DFT results

* Hf$_{3}$TaC [Pm-3m, cubic]: LDA+SOC (remark: without LO-TO splitting) ω$_{max}$(Γ) 570 1/cm